Calculated properties

1. C18H15NO2 [P21]: r2SCAN+D3(BJ) (remark: doubtful: the cell isn't fully relaxed) CBM effective mass 2.46 m_0
2. YTaN2O [P4mm]: PBEsol (remark: doubtful: it relaxed to a cell whose proportions differ from the given one's by over 8%) CBM effective mass 0.22 m_0
3. Ba9Te2SeC9 [P-62m]: SCAN+rVV10 CBM effective mass 1.22 m_0
4. RbPbRhF6 [F-43m], at 6 GPa: LDA CBM effective mass 0.91 m_0
5. InAlTe2 [I4/mcm]: r2SCAN (remark: doubtful: this method may have relaxed the cell to another structure than the given one) CBM effective mass 0.40 m_0
6. C12F8AuN5O3 [C2]: PBEsol (remark: doubtful) CBM effective mass 4.48 m_0
7. carbon disulfide (CS2) [P42/mnm]: rVV10 (remark: doubtful) CBM effective mass 1.04 m_0
8. CaPbAg4Ge2S8 [P222]: r2SCAN CBM effective mass 0.35 m_0